First-principles data

the Co(CO)₃(NO)/monoclinic HfO₂(1̄11) adsorption system, bare surface (adsorbed as the whole molecule, 0.76 per square nanometre) was studied in HSE06-D3//r2SCAN+rVV10 (remark: not checked against measurements), where its adsorption energy, negative when adsorption is favourable equals -1.58 eV.

Within r2SCAN meta-GGA, the B-N pair (B(Ga)–Nᵢ) in wurtzite GaN (charge +1, Cs symmetry, local vibrational mode: the 3rd highest of 8) is found to have a ¹¹B→¹⁰B isotope shift of the harmonic frequency for the defect's B atom of 21.4 cm⁻¹.

Within LAK with a full core hole on r2SCAN geometries, an O atom (neighbours Ga at 1.80 Å (which has 5 O), Zn at 2.00 Å (5 O), In at 2.12 Å (5 O); 3.04 Å from the defect) at an O vacancy (charge +2; the missing O was bonded to 2 Ga and 1 Zn; nearest metals Ga at 1.9 Å, Zn at 2.1 Å, Ga at 2.6 Å, Ga at 3.2 Å and Zn at 3.3 Å) in a-In–Ga–Zn–O with cation ratio In:Ga:Zn = 1:3:2 (broadening width 1 eV, energies corrected to reproduce the experimental peak in ZnO) (remark: not checked against measurements; a learned potential made the glass) is found to have an O K-edge σ_abs at peak 1 of 2 of 0.89 Mb and an O K-edge absorption cross section at the 2nd of 2 peaks of 0.74 Mb.

Within HSE06 hybrid DFT, the F-Hf pair (F(O)–Hf(Zr)) in monoclinic ZrO₂ (charge 0, spin 1/2, on the O site with 3 Zr at a mean 2.09 Å, about C1 symmetry, nucleus: Zr with 6 O at 2.12 to 2.26 Å and 1 F at 2.23 Å, with the most spin) (remark: hardly checked against measurements for such a metal; the orbital term is left out, and may be large; the isotropic part lacks core polarization) is found to have a ⁹¹Zr anisotropic hyperfine coupling constant b (A∥ = a + 2b) of -12.9 MHz.

The band of the symmetric Ru-O stretch of O bonded to C and two Ru (mixed with the skeletal bend at Ru bonded to O and 9 Ru; one mode per cell) at the reacting site after the step OMe* → H2C=O* + H* (earlier: OMe is adsorbed alone) on adsorbate-free Ru(0001) (1.0 nm² supercell) was studied in r2SCAN+rVV10 (remark: such values missed their lab check in r2SCAN+rVV10; the product may have lower forms), where its harmonic wavenumber equals 426 cm⁻¹ and its harmonic freq. (deuterated, H → D) equals 423 cm⁻¹.

Within HSE06//r2SCAN+rVV10, the reaction Br(g) → Br(surface) on initially bare Si(111), with adatoms and rest atoms (2×2), after adsorbing 2.6 Br per nm² (1.53 nm² cell) (remark: r2SCAN+rVV10 missed its lab check on metals) is found to have an integral reaction energy at this coverage, averaged from zero coverage of -3.45 eV.

heavily doped GaAs (F-43m) with 1.56% substitution of Ga by Hg ([Hg] = 3.4×10²⁰ cm⁻³) (periodic charge-neutral doping, pristine r2SCAN lattice constants, SOC not included) was studied in TASK on r2SCAN geometries (remark: the same calculation in HSE06 missed its lab check), where its calculated ΔEg on doping (host-like band edges) equals -0.098 eV.

Within r2SCAN with a full core hole, an O atom (neighbours Zn at 2.00 Å (which has 4 O), Zn at 2.08 Å (6 O), In at 2.11 Å (5 O), In at 2.16 Å (5 O); 2.46 Å from the defect) at an O vacancy (charge +2; the missing O was bonded to 2 In and 1 Zn; nearest metals In at 2.3 Å, Zn at 2.6 Å, Zn at 2.8 Å, In at 2.9 Å and Zn at 3.2 Å) in a-In–Ga–Zn–O with cation ratio In:Ga:Zn = 2:1:2 (remark: such values missed their lab check; a learned potential made the glass) is found to have an O K-edge onset energy relative to that of the same atom in the defect-free cell of -0.58 eV and an O K-edge XAS centroid shift vs. the same atom in the defect-free structure of -0.41 eV.

Within r2SCAN ΔSCF on HSE06 geometries, a Si atom (bonded to 1 O at 1.60 Å, 1 F at 1.67 Å and 2 Si at 2.33 to 2.36 Å; bonded to the added F; 0.5 Å into the Si from the interface) at an O vacancy with added F (charge +1; 0.5 Å into the amorphous HfO2 from the interface) in a stack of HfO2 on Si(001) (remark: atoms' shifts narrowly missed their lab check; one small model of the interface; the frozen core made Si's shifts 12% too large in test molecules) is found to have a Si 2p core-level shift relative to the mean binding energy inside defect-free Si of 2.14 eV.

Within transition-state theory on r2SCAN+rVV10, the reaction O-SiHCl2* + N2O → O-SiCl2(OH)* + N2 (oxidant's insertion; following O-H* + SiHCl3 → O-SiHCl2* + HCl; the grafted Si is bonded to one O of the surface) on α-cristobalite SiO₂(101) with a single-silanol surface concentration of 4.9 × 10¹⁴ cm⁻² (1.63 nm² surface cell) (remark: not checked against measurements) is found to have a base-10 log of the elementary-step rate constant, in s⁻¹, from the adsorbed initial state at 300 °C of -4.9 and a base-10 log of the elementary-step rate constant, in s⁻¹, from the adsorbed initial state at 400 °C of -2.3.

Within r2SCAN meta-GGA, a dangling bond on twofold Si-coordinated N with H added near the Si₃N₄/Si(001) interface (0.6 Å deep in Si, measured from interface 1) (remark: one site in one model; a lower structure may be missing; the same calculation in HSE06 missed its lab check) is found to have a H dissociation energy to an interstitial site 4.3 Å into a-Si₃N₄, EF at the Si VBM (positive if bound) of 1.27 eV, a H binding energy (positive if bound) relative to interstitial H 4.3 Å into amorphous Si₃N₄, Fermi level at mid-gap of Si of 1.43 eV and an energy gained by binding H, relative to interstitial H 4.3 Å into a-Si₃N₄, for EF at the Si conduction-band edge of 1.43 eV.

The band of the symmetric Hf-Cl stretch of Cl bonded to Hf and Rh (one mode per cell) at the reacting site after the step HfCl4 → HfCl3* + Cl* on bare Rh(111) (1.0 nm² cell) was studied in r2SCAN+rVV10 (remark: noisy force constants; the product may have lower forms), where its longitudinal interatomic force constant (Cartesian IFC) of the bond equals 9.6 eV/Å².

Si-Si bond breaking in SiH(OH)-Si by H2O with NH₃ assistance, edge site, ten-atom Si cage with H termination, (100)-face cluster model, aqueous (direct mechanism with no adduct intermediate, 3 additional explicit waters, etchant concentration 1 mol/L) was studied in ωB97M-V/SMD//B3LYP-D4 (remark: this method missed its lab check), where its electronic energy of the reactant complex relative to the isolated reactants equals -52.5 kJ mol⁻¹, its electronic energy of the first transition state relative to the separated reactants (Si-O forms, Si-Si breaks and H transfer) equals -11.4 kJ/mol, its electronic energy of the post-cleavage intermediate (new group on the central atom) minus the sum of the electronic energies of the isolated reactants equals -59.5 kJ mol⁻¹, its relative electronic energy of TS2 (H transfer, separated reactants as zero) equals -27.0 kJ mol⁻¹ and its electronic energy of the post-reaction complex with respect to the separated reactants equals -116.5 kJ mol⁻¹.

Ca and Ge co-doped wurtzite GaN (12.5% and 12.5% of cation sites, respectively) (zero stress, single Ga₃₆Ca₆Ge₆N₄₈ SQS, monodomain state) was studied in r2SCAN meta-GGA (remark: not checked against measurements), where its e33 equals 0.80 C m⁻², its e31 equals -0.37 C m⁻², its e15 equals -0.29 C m⁻² and its effective piezoelectric stress coefficient e31,f of a clamped film equals -0.62 C m⁻².

Within LAK on r2SCAN geometries, Ia-3 In₂O₃ with 4.8×10²⁰ Mo atoms/cm³ occupying 1.56% of the In positions (uncharged dopants in a regular array, each next to 6 oxygen atoms, r2SCAN lattice as before doping, point symmetry -3 at the dopant, SOC ignored) (remark: not checked against measurements; another form is close in energy, and other methods may prefer it; dopant states pin the Fermi level, so the carrier count is an estimate) is found to have a total magnetization per dopant atom of 2.77 μB, a local magnetic moment of Mo of 2.32 μB and a spin magnetic moment on the atoms coordinating Mo of 0.05 μB.

Within r2SCAN ΔSCF on r2SCAN+rVV10 geometries, a Cl atom (in Cl2HHfO; bonded to Hf; accepting an H bond from O; one of 2 alike) of the adsorbed product of the step O-HfCl3* + H2O → O-HfCl2(OH)* + HCl (earlier: HfCl4 binds at O-H and loses Cl as HCl) on amorphous InGaZnO₄ surface at a coverage of 6.9 OH per nm² (surface coverage 0.86 nm⁻²) (remark: not checked against measurements; one small patch, and a learned potential made the glass; the surface is metastable, as it has a lower form; the product may have lower forms) is found to have a Cl 2p3/2 binding energy shift relative to Cl bonded to Hf in gas-phase HfCl₄ of -3.56 eV, a Cl 2p3/2 binding-energy shift excluding final-state relaxation, relative to Cl bound to Hf in gaseous HfCl₄ of -2.49 eV and a core-hole screening part of the Cl 2p3/2 CLS relative to Cl bonded to Hf in an isolated HfCl₄ molecule of -1.07 eV.